First-principles data

Task: estimate the HSE result for GeVTe3 (space group R-3) (on the lattice of GeCrTe3).
Answer: magnetic moment 0.40 μB/atom